Formula & System & Functional & Remark & Electron energy at which the ionization cross section peaks [eV] \\
\hline
gaseous NH2I & name: iodoamine & binary-encounter-Bethe (BEB) theory on G0W0 levels//ωB97X-D3(BJ) & not checked against measurements & 62 \\
gaseous BEtCl2 & name: dichloro(ethyl)borane & binary-encounter-Bethe (BEB) theory on G0W0 levels//ωB97X-D3(BJ) & not checked against measurements & 71 \\
gaseous As(OMe) & name: methoxoarsenic & binary-encounter-Bethe (BEB) theory on G0W0 levels//ωB97X-D3(BJ) & not checked against measurements & 70 \\
gaseous SnHMe & name: hydrido(methyl)tin & binary-encounter-Bethe (BEB) theory on G0W0 levels//ωB97X-D3(BJ) & not checked against measurements & 56 \\
gaseous InCl(OH) & name: chloro(hydroxo)indium & binary-encounter-Bethe (BEB) theory on G0W0 levels//ωB97X-D3(BJ) & not checked against measurements & 78 \\
gaseous In(O2CH)3 & name: tris(formato)indium & binary-encounter-Bethe (BEB) theory on G0W0 levels//ωB97X-D3(BJ) & not checked against measurements & 97 \\
gaseous Ge(OEt)3 & name: triethoxogermanium & binary-encounter-Bethe (BEB) theory on G0W0 levels//ωB97X-D3(BJ) & not checked against measurements & 78 \\
gaseous AlCl(OtBu) & name: (tert-butoxo)chloroaluminium & binary-encounter-Bethe (BEB) theory on G0W0 levels//ωB97X-D3(BJ) & not checked against measurements & 72 \\
gaseous GeMe3(OtBu) & name: (tert-butoxy)trimethylgermane & binary-encounter-Bethe (BEB) theory on G0W0 levels//ωB97X-D3(BJ) & not checked against measurements & 72 \\
gaseous GaF(OH)2 & name: fluorodihydroxogallium & binary-encounter-Bethe (BEB) theory on G0W0 levels//ωB97X-D3(BJ) & not checked against measurements & 104 \\
gaseous MgCl & name: magnesium monochloride & binary-encounter-Bethe (BEB) theory on G0W0 levels//ωB97X-D3(BJ) & not checked against measurements & 52 \\
gaseous C4H2 & name: butadiyne & binary-encounter-Bethe (BEB) theory on G0W0 levels//ωB97X-D3(BJ) & not checked against measurements & 72 \\
gaseous TeH(SiH3) & name: hydrido(silyl)tellurium & binary-encounter-Bethe (BEB) theory on G0W0 levels//ωB97X-D3(BJ) & not checked against measurements & 53 \\
gaseous Se(NH2)(OiPr) & name: amido(isopropoxo)selenium & binary-encounter-Bethe (BEB) theory on G0W0 levels//ωB97X-D3(BJ) & not checked against measurements & 73 \\
gaseous Sn(allyl) & name: (allyl)tin & binary-encounter-Bethe (BEB) theory on G0W0 levels//ωB97X-D3(BJ) & not checked against measurements & 58 \\
gaseous PH2(NiPr2) & name: (diisopropylamino)phosphine & binary-encounter-Bethe (BEB) theory on Hartree-Fock orbitals with an ωB97M-V threshold & not checked against measurements & 73 \\
gaseous SeMe(vinyl) & name: methyl(vinyl)selenium & binary-encounter-Bethe (BEB) theory on G0W0 levels//ωB97X-D3(BJ) & not checked against measurements & 66 \\
gaseous BaH & name: barium monohydride & binary-encounter-Bethe (BEB) theory on G0W0 levels//ωB97X-D3(BJ) & not checked against measurements; too low, as an outer core shell is left out & 26 \\
gaseous Al(NCO)3 & name: tris(isocyanato)aluminium & binary-encounter-Bethe (BEB) theory on G0W0 levels//ωB97X-D3(BJ) & not checked against measurements & 90 \\
gaseous InH2(SiMe3) & name: dihydrido(trimethylsilyl)indium & binary-encounter-Bethe (BEB) theory on G0W0 levels//ωB97X-D3(BJ) & not checked against measurements & 68 \\
gaseous ZnEtI & name: ethyliodozinc & binary-encounter-Bethe (BEB) theory on G0W0 levels//ωB97X-D3(BJ) & not checked against measurements & 66 \\
gaseous AlH2(iPr) & name: dihydrido(isopropyl)aluminium & binary-encounter-Bethe (BEB) theory on G0W0 levels//ωB97X-D3(BJ) & not checked against measurements & 66 \\
gaseous SeMeCl & name: chloro(methyl)selenium & binary-encounter-Bethe (BEB) theory on G0W0 levels//ωB97X-D3(BJ) & not checked against measurements & 64 \\
gaseous CClI & name: chloroiodomethylene & binary-encounter-Bethe (BEB) theory on G0W0 levels//ωB97X-D3(BJ) & not checked against measurements & 62 \\